Computed values

formula & symmetry & theory & remark & result \\
\hline
Sn5Ge2Si5 & Pm & SevenNet-l3i5 (machine-learned potential) & - & shear modulus (Hill average) 22.98 GPa; Young's modulus (Hill average) 60.84 GPa; Poisson's ratio (Hill average) 0.324; Vickers hardness (empirical estimate) 3.469 GPa \\
Sr3CaRh2Ag2N2 & Fmmm & MACE-MPA-0 (machine-learned potential) & - & shear modulus (Hill average) 27.76 GPa; Young's modulus (Hill average) 70.53 GPa; highest zone-centre vibration of the computed cell 579.6 cm⁻¹; energy of mixing from Ca2RhAgN and Sr2RhAgN in the P4/mmm structure 11.56 meV/atom; Poisson's ratio (Hill average) 0.271; longitudinal speed of sound in a polycrystal 3.950 km/s \\
K4ZnCdPbSn & Cm & PET-OMAD-S (machine-learned potential) & - & shear modulus (Hill average) 8.08 GPa; Young's modulus (Hill average) 20.25 GPa; highest zone-centre vibration of the computed cell 206.4 cm⁻¹; energy of mixing from K4Zn2PbSn and K4Cd2PbSn in the Amm2 structure 1.599 meV/atom; Poisson's ratio (Hill average) 0.253; longitudinal speed of sound in a polycrystal 2.530 km/s \\
Sr4PSbI2 & P2/m & PET-MAD-S 1.6 (machine-learned potential) & - & shear modulus (Hill average) 16.68 GPa; Young's modulus (Hill average) 41.44 GPa; Poisson's ratio (Hill average) 0.242; longitudinal speed of sound in a polycrystal 3.413 km/s; transverse speed of sound in a polycrystal 1.990 km/s; elastic Debye temperature 196.7 K \\
SrFe2ZrO6 & Pmn2_1 & CHGNet 0.3.0 (machine-learned potential) & not the ground state & shear modulus (Hill average) 51.53 GPa; Young's modulus (Hill average) 136.6 GPa; Poisson's ratio (Hill average) 0.326; longitudinal speed of sound in a polycrystal 6.082 km/s; transverse speed of sound in a polycrystal 3.093 km/s; elastic Debye temperature 451.8 K \\
Sn2Si3GeSe12 & P1 & PET-MAD-S 1.6+D3(BJ) (machine-learned potential) & - & shear modulus (Hill average) 15.66 GPa; Young's modulus (Hill average) 38.90 GPa; highest zone-centre vibration of the computed cell 458.2 cm⁻¹; energy of mixing from SnGe2Se6 and SnSi2Se6 in the C2/c structure -0.385 meV/atom; Poisson's ratio (Hill average) 0.242; longitudinal speed of sound in a polycrystal 3.173 km/s \\
HfRh3In2 & Cmmm & MACE-MPA-0 (machine-learned potential) & doubtful: it relaxed to a cell whose proportions differ from the given one's by over 8% & shear modulus (Hill average) 34.44 GPa; Young's modulus (Hill average) 95.02 GPa; highest zone-centre vibration of the computed cell 180.4 cm⁻¹; Poisson's ratio (Hill average) 0.380; longitudinal speed of sound in a polycrystal 3.904 km/s; transverse speed of sound in a polycrystal 1.719 km/s \\
Hf2Ru6C & Fm-3m & PET-OMat-S (machine-learned potential) & - & shear modulus (Hill average) 98.11 GPa; Young's modulus (Hill average) 259.5 GPa; elastic constant C11 316.7 GPa; elastic constant C12 207.7 GPa; elastic constant C44 145.3 GPa; Poisson's ratio (Hill average) 0.323 \\
RbTeS2 & P1 & HSE06 hybrid DFT & - & shear modulus (Hill average) 5.11 GPa; Young's modulus (Hill average) 13.43 GPa; highest zone-centre vibration of the computed cell 495.5 cm⁻¹; Poisson's ratio (Hill average) 0.315; longitudinal speed of sound in a polycrystal 2.401 km/s; transverse speed of sound in a polycrystal 1.249 km/s \\
Cs3RbHg4 & P1 & PET-MAD-S 1.6 (machine-learned potential) & - & shear modulus (Hill average) 4.30 GPa; Young's modulus (Hill average) 11.02 GPa; highest zone-centre vibration of the computed cell 70.77 cm⁻¹; Poisson's ratio (Hill average) 0.281; longitudinal speed of sound in a polycrystal 1.544 km/s; transverse speed of sound in a polycrystal 0.852 km/s \\
Sc8C4N & R-3m & HSE06 hybrid DFT & - & shear modulus (Hill average) 70.05 GPa; Young's modulus (Hill average) 174.4 GPa; elastic constant C11 248.9 GPa; elastic constant C12 71.21 GPa; elastic constant C13 44.19 GPa; elastic constant C33 213.5 GPa \\
La2Ru2Al & C2/c & MACE-MPA-0 (machine-learned potential) & - & shear modulus (Hill average) 17.38 GPa; Young's modulus (Hill average) 48.78 GPa; Poisson's ratio (Hill average) 0.403; longitudinal speed of sound in a polycrystal 3.758 km/s; transverse speed of sound in a polycrystal 1.513 km/s; elastic Debye temperature 181.6 K \\